Relaxed structures from a DFT study of CoCp(CO)2 adsorbed on bare W(110)

They can include metastable forms and reference structures, such as a clean host or a free molecule. Learned potentials proposed many of the starting structures, and made any amorphous part.

A slab (C7CoH5O2W64), relaxed in r2SCAN+rVV10 with the first 32 atoms held:
79
Lattice="10.9511 0 0 -3.6504 10.3248 0 0 0 28" pbc="T T F"
W 0.913 1.291 5
W 3.65 1.291 5
W 6.388 1.291 5
W 9.126 1.291 5
W 0 3.872 5
W 2.738 3.872 5
W 5.476 3.872 5
W 8.213 3.872 5
W -0.913 6.453 5
W 1.825 6.453 5
W 4.563 6.453 5
W 7.301 6.453 5
W -1.825 9.034 5
W 0.913 9.034 5
W 3.65 9.034 5
W 6.388 9.034 5
W 0 0 7.235
W 2.738 0 7.235
W 5.476 0 7.235
W 8.213 0 7.235
W -0.913 2.581 7.235
W 1.825 2.581 7.235
W 4.563 2.581 7.235
W 7.301 2.581 7.235
W -1.825 5.162 7.235
W 0.913 5.162 7.235
W 3.65 5.162 7.235
W 6.388 5.162 7.235
W -2.738 7.744 7.235
W 0 7.744 7.235
W 2.738 7.744 7.235
W 5.476 7.744 7.235
W 0.924 1.289 9.477
W 3.676 1.282 9.495
W 6.408 1.308 9.455
W 9.136 1.304 9.469
W -0.004 3.866 9.475
W 2.736 3.854 9.455
W 5.456 3.886 9.493
W 8.208 3.883 9.477
W -0.928 6.446 9.455
W 1.809 6.43 9.452
W 4.554 6.457 9.485
W 7.285 6.475 9.495
W -1.805 9.021 9.494
W 0.92 9.027 9.485
W 3.665 9.055 9.48
W 6.398 9.059 9.456
W 2.716 0.037 11.648
W 1.835 2.571 11.628
W 4.574 2.575 11.647
W 7.292 2.596 11.622
W 10.031 2.571 11.63
W 0.902 5.147 11.593
W 6.431 5.155 11.648
W 9.113 5.169 11.629
W 2.719 7.715 11.581
W 8.204 7.752 11.647
W -3.636 10.322 11.624
W 5.5 0.005 11.745
W 8.241 0.039 11.681
W 5.473 7.768 11.748
W 3.623 5.167 11.771
W 0.014 7.72 11.771
C 4.186 6.918 13.11
C 1.48 8.832 13.106
O 3.872 5.8 13.738
O 0.53 8.176 13.742
Co 3.503 8.815 13.662
H 8.463 0.959 14.424
C 8.021 0.043 14.79
H 6.095 8.95 14.834
H 5.871 0.585 15.049
C 5.053 9.145 15.038
C 3.008 10.179 15.156
C 4.113 8.214 15.581
C 2.856 8.847 15.654
H 4.32 7.185 15.831
H 1.929 8.393 15.966

A slab (C7CoH5O2W64), relaxed in r2SCAN+rVV10 with the first 32 atoms held:
79
Lattice="10.9511 0 0 -3.6504 10.3248 0 0 0 28" pbc="T T F"
W 0.913 1.291 5
W 3.65 1.291 5
W 6.388 1.291 5
W 9.126 1.291 5
W 0 3.872 5
W 2.738 3.872 5
W 5.476 3.872 5
W 8.213 3.872 5
W -0.913 6.453 5
W 1.825 6.453 5
W 4.563 6.453 5
W 7.301 6.453 5
W -1.825 9.034 5
W 0.913 9.034 5
W 3.65 9.034 5
W 6.388 9.034 5
W 0 0 7.235
W 2.738 0 7.235
W 5.476 0 7.235
W 8.213 0 7.235
W -0.913 2.581 7.235
W 1.825 2.581 7.235
W 4.563 2.581 7.235
W 7.301 2.581 7.235
W -1.825 5.162 7.235
W 0.913 5.162 7.235
W 3.65 5.162 7.235
W 6.388 5.162 7.235
W -2.738 7.744 7.235
W 0 7.744 7.235
W 2.738 7.744 7.235
W 5.476 7.744 7.235
W 0.933 1.293 9.47
W 3.663 1.298 9.468
W 6.397 1.284 9.482
W 9.128 1.287 9.476
W -0.002 3.871 9.466
W 2.736 3.873 9.478
W 5.473 3.857 9.468
W 8.2 3.877 9.486
W 4.567 6.433 9.47
W 7.286 6.444 9.471
W -0.923 6.46 9.493
W 1.825 6.455 9.466
W 0.903 9.045 9.487
W 3.655 9.034 9.476
W 6.392 9.031 9.487
W -1.821 9.051 9.471
W 10.892 0.039 11.648
W -0.91 2.575 11.637
W 1.823 2.577 11.613
W 4.574 2.573 11.621
W 7.319 2.579 11.641
W -1.765 5.135 11.64
W 0.909 5.165 11.64
W 3.653 5.165 11.612
W 0.046 7.696 11.641
W 2.744 7.744 11.637
W 5.419 7.787 11.649
W 1.833 10.309 11.641
W 8.183 0.022 11.69
W -2.692 7.71 11.744
W 2.733 -0.001 11.76
W 6.387 5.167 11.76
C 6.861 6.854 13.117
C -2.351 9.315 13.117
O 6.6 5.752 13.772
Co 6.873 8.69 13.776
O -1.399 9.925 13.774
H 8.242 0.058 14.356
C 5.394 9.778 14.766
H 4.473 7.746 14.927
H -0.221 0.912 14.963
C 5.315 8.397 15.11
C 6.692 10.243 15.131
C 6.551 8.024 15.722
C 7.396 9.157 15.736
H 6.809 7.029 16.047
H -2.532 9.188 16.075
